DFT results

## Na(HF)2F·H2O in C2221, orbitals: F H Na O
r2SCAN+rVV10 results
O p-projected share of the highest occupied states of the isolated monolayer: 95 %
F s contribution to the monolayer conduction band minimum: 8 %
F p contribution to the monolayer conduction band minimum: 1 %
H s contribution to the monolayer conduction band minimum: 25 %
Na s contribution to the monolayer conduction band minimum: 39 %
O s contribution to the monolayer conduction band minimum: 8 %